compound, symmetry, case, functional, remark, result
InAlSe2, P-1, -, LDA, -, directionally averaged hole effective mass (harmonic mean) 0.318 m₀
Ti2Pd5Cu, I4/mmm, -, SevenNet-l3i5 (machine-learned potential), -, cell volume per atom 14.9 Å^3/atom
Cs2Sr2AsSb, P4mm, "neutral Sr-on-Cs antisite defect (Sr_Cs) (14-fold site), 24-atom cell", SCAN, doubtful, calculated widest DOS gap near the Fermi level E_F 1.090 eV
GdInO3, P63cm, -, OFR2, -, largest single-site spin moment (m_max) 6.645 μB
(111) Fe3As surface, Pm-3m, 8.3 Å film, r2SCAN+rVV10, doubtful, orbital magnetic moment μ_L of the most magnetic species 0.046 μB
Au3InSb2, I4/mmm, "(110) surface, 11.2 Å film", r²SCAN, -, mean distance to the closest neighbouring atom 2.761 Å; distance between the top and bottom atomic planes of the slab 8.944 Å; smallest interatomic separation 2.706 Å
VCr4Al, -, "film, in (101) orientation,, about 8 Å thick, with Fe for the outermost Cr", WC, doubtful, mean density of states in a window of roughly ±0.2 eV centred on E_F 0.931 states/eV per atom; near-E_F spin polarization -4.39 %; largest single-site spin moment (m_max) 2.357 μB
Ni2GaGe2, Pmmn, -, HISS+SOC, -, mean density of states in a window of roughly ±0.2 eV centred on E_F 0.211 states/eV per atom
SnB2O3F2, P31m, "free-standing 2D crystal, 1 layer", r2SCAN+rVV10, doubtful, IP 10.56 eV
Ca2LaCu, P4mm, "Ag at the Cu position (Ag_Cu), 1 in 8", BEEF-vdW, doubtful: it includes the strain energy of another functional's geometry, substitution energy -0.23 eV
(11-20) Ir2CoPt surface, R3m, 6.7 Å film, r²SCAN, -, magnetic moment 0.77 μ_B/atom
SrAg9Zn3, C2/m, "neutral O at an interstitial site (O_i), 26-atom cell, from the pure elements", r2SCAN+D4, -, formation enthalpy -2.05 eV